Computed values

TiHfSi [P63/mmc], +2.4% biaxial strain parallel to (0001); PET-OMAD-S (machine-learned potential); energy difference ΔE with respect to the unstrained lattice: 17.00 meV/atom; ⟨σ_∥⟩ (tension positive): 6.698 GPa
ordered In0.5Ga0.5Te, 2D form; PET-OMAD-S+D3(BJ) (machine-learned potential); lowest q = 0 optical phonon frequency ν_opt (minus sign if imaginary): 32.38 cm-1
Sn3Si3C2 [P3m1]; PET-OMat-S (machine-learned potential); formation energy per atom: 0.26 eV/atom
GaBNP [P-6m2]; PBE+D3(BJ); lowest q = 0 optical phonon frequency ν_opt (minus sign if imaginary): 39.51 cm-1
HfTiW2Mo2 [Imm2]; PET-MAD-S 1.6 (machine-learned potential); volume per atom: 17.5 A^3/atom
WVS3Se [P3m1], +1% uniaxial strain along [11-20]; PBE+D3(BJ); volume per atom: 17.7 A^3/atom
Ti2Pt3Se10 [P-3m1]; DFT-LDA (remark: doubtful); DOS within ~0.4 eV of E_F: 0.321 states/eV per atom
willemite-II Si3N4, pressurized to 4 GPa; WC; lowest q = 0 optical phonon frequency ν_opt (minus sign if imaginary): 268.4 cm-1
Y6ZnGaC2 [Fm-3m]; DFT (PBEsol); volume per atom: 22.3 A^3/atom
GeBiSbTe4 [R3m], +1.2% axial strain in the [1-100] direction; rev-vdW-DF2; volume per atom: 32.0 A^3/atom
Rh2Co4CuAl7 [Amm2], [100]–[010] shear strain: +5.4%; DFT (PBEsol); computed bandgap energy: 0.00 eV
CrTiZrN3 [Imm2], +1% biaxial strain parallel to (001); DFT (PBE); net magnetization: 0.37 μB/atom